DFT results

1. ZrTi2Se3H3I3 (Cm): PET-OMAD-S+D3(BJ) (machine-learned potential) formation enthalpy -1.00 eV atom⁻¹
2. ScSbV2O8 (P2): PBEsol lowest Γ-point phonon frequency excluding acoustic modes (imaginary reported as negative) 21.39 cm^-1, mean electronic dielectric constant ε∞ 3.638, long-wavelength index of refraction (isotropic average) 1.907
3. CuRhZrSc (F-43m, #216): HSE06 V/N 17.3 Å³/atom
4. CaGaAlSe2S2 (P21): PET-OMat-S (machine-learned potential) formation enthalpy -1.12 eV atom⁻¹
5. ordered Cs₀.₅Rb₀.₅H (R3m, #160): SCAN V/N 28.8 Å³/atom
6. ZrSeTe (C2/m, #12): HSE06 (remark: doubtful) computed VBM–CBM gap 0.22 eV
7. Fe₂YSi₂ (I4/mmm, #139): PBEsol lowest Γ-point phonon frequency excluding acoustic modes (imaginary reported as negative) 166.4 cm^-1
8. ordered Hf₀.₆Zr₀.₄S₀.₂Se₁.₈ (P3m1, #156): rVV10 bulk elastic modulus 36 GPa
9. Ba4PI4Br (C2/m), +1.6% biaxial strain in the (100) plane: revPBE0 computed minimum direct band gap 3.267 eV
10. Cd₂SrP₂ (P-3m1, #164): r2SCAN-L V/N 24.1 Å³/atom
11. cubic aluminium antimonide: evGW0@r2SCAN computed VBM–CBM gap 1.99 eV [experimental value: band gap = 1.58 eV (sphalerite, 300 K, indirect)]
12. PO₂ (Im-3, #204): rVV10 V/N 15.0 Å³/atom
13. SnMgBr₆ (R-3, #148), (0001) in-plane biaxial strain of +3%: LDA strain energy 5.664 meV per atom, half-trace of the in-plane stress tensor (compression negative) 1.098 GPa
14. InKS₂ (I-4m2, #119): PBEsol effective mass of electrons 0.23 mₑ
15. ordered Ge₀.₃₇₅Si₀.₆₂₅ (R3m, #160), ε_[0001] = +0.8%, uniaxial: r2SCAN V/N 21.2 Å³/atom
16. Eu₂O₂Se (P-3m1, #164), ε_[11-20] = -2%, uniaxial: SevenNet-l3i5 (machine-learned potential) (remark: without LO-TO splitting) highest phonon wavenumber at q = 0 (without LO–TO splitting) 365 cm^-1